First-principles data

α-cristobalite SiO2(101) with 4.9 single silanols per nm², band of the torsion of OH bonded to Hf (mixed with the bend of OH bonded to Hf and Si; one mode per cell) at the reacting site after the step O-HfCl2(OH)* + H2O → O-HfCl(OH)2* + HCl (earlier: HfCl4 binds at O-H and loses Cl as HCl, then H2O replaces the grafted group's Cl with OH, releasing HCl), 1.6 nm² cell; r2SCAN+rVV10 (remark: the product may have lower forms; less sure, as it couples to atoms that were held); share of the named motion in the band: 46 %
Si(100)-p(2×2) (clean, buckled dimers), band of the rock of CH3 bonded to Si (mixed with the antisymmetric Si-C stretch of CH3 bonded to Si; the 3rd highest in wavenumber of 3 such; 2 modes per cell) at the reacting site after the step SiMe3Cl → SiMe3* + Cl*, 1.2 nm² cell; r2SCAN+rVV10 (remark: the product may have lower forms); share of the named motion in the band: 75 %
p(2×2)-O on Ru(0001) at a quarter monolayer in hcp hollows, band of the skeletal bend at C bonded to three C and Pt (mixed with the skeletal bend at Pt bonded to seven C and two Ru; skeletal bend at CH bonded to two C and Pt; the lower in wavenumber of 2 such; one mode per cell) at the reacting site after the step Pt(MeCp)Me3 → Pt(MeCp)Me2* + Me*, 1.0 nm² cell; r2SCAN+rVV10 (remark: the product may have lower forms); share of the named motion in the band: 43 %
hydroxylated m-HfO2(-111) (2.3 terminal OH and 2.3 μ-OH per nm²), band of the bend of CH bonded to two C and Hf (mixed with the C-C stretch of CH bonded to two C and Hf; the highest in wavenumber of 6 such; 4 modes per cell) at the reacting site after the step O-H* + HfCp2Cl2 → O-Hf(C5H5)2Cl* + HCl, 1.3 nm² cell; r2SCAN+rVV10 (remark: the product may have lower forms); share of the named motion in the band: 59 %